Calculated properties

At the DFT-HSE06 level, O_i in the interfacial region of HfSiO4 on Si(001) (0.5 Å into the Si from interface 2, the lower (001) face of Si against HfSiO4, bonded to 3 Si at charge +2, bonded to 2 Si at charge -2) (remark: one site in one model; one charge is only metastable; its rebonding leaves an atom further out short of a bond; this method missed its lab check; includes rebonding) shows a configuration coordinate displacement ΔQ for the 0/-2 transition of 11.9 amu^½ Å.
At the r2SCAN on HSE06 geometries level, Ag replacing Si in β-silicon nitride (P63/m) (charge +1, spin 2, about Cs symmetry, nucleus: N with 2 Si at 1.69 to 1.71 Å and 1 Ag at 2.02 Å, 3.35 Å from the atom with the most spin, mean of 2 alike) (remark: the ground state is unsure) shows a ¹⁴N nuclear quadrupole coupling constant of 1.93 MHz and a ∫(ρ↑ − ρ↓) dV over the atom's Voronoi cell of 0.494 electrons.
At the DD-RSH-CAM level, Ca replacing Zn in ZnSe (zinc selenide) shows a Ca–Se nearest-neighbour bond length for charge 0 of 2.69 Å and a Ca off-site displacement, q = 0 of 0.07 Å.
According to DD-PBE0 on r2SCAN geometries, an extra Ir atom in amorphous SiO2 with one OH group to six Si (charge 0, mean over cells) (remark: not checked against measurements; the glass is a bond-switching model; a lower path may be missing) has an E_m (10 Å, from lowest-energy site) of 2.55 eV.
According to r2SCAN on HSE06 geometries, the complex formed by Cl replacing O and Ta replacing Zr in monoclinic zirconia (P21/c) (charge 0, spin 1, on the O site with 3 Zr at a mean 2.09 Å, about C1 symmetry, nucleus: Cl with 1 Ta at 2.36 Å, 2 Zr at 2.44 to 2.61 Å and 3 O at 2.65 to 2.71 Å, part of the defect, 2.36 Å from the atom with the most spin) (remark: the sign means little, as η is near 1) has a ³⁵Cl quadrupole coupling constant of 11.2 MHz.
At the HISS level, the complex formed by Hf replacing Si and an interstitial F atom in α-quartz silica (P3221) (net spin 0 μB at charge +1 and 1 μB at charge 0, in a metastable form at charge +1) (remark: the same atoms are lower as another defect; a lower electronic state was found; such values missed their lab check) shows a vertical transition energy for radiative electron capture, initial charge state +1 of 2.93 eV and a vertical photoionization energy for hole emission from charge state +1 of 6.05 eV.
According to r2SCAN+rVV10, wurtzite GaN alloyed with Ca and Ti at 16.7% and 16.7% of the cation sites, respectively ((0001) film at 0% biaxial strain, one quasi-random Ga32Ca8Ti8N48 cell, lowest unconstrained path found for polarization reversal in 48 formula units) has a cell volume per cation at the saddle point of 24.88 Å³, a c/a (TS) of 1.600 and a calculated band gap E_g (at the transition state) of 1.59 eV.
According to DFT-HSE06, N_O with added H near the a-Al2O3/a-InGaZnO4 interface (6.5 Å into the amorphous InGaZnO4 from interface 1) (remark: one site in one model; this method missed its lab check) has an isotropic HFCC (14N) of the atom with the largest spin population, charge state +1 of 29.1 MHz.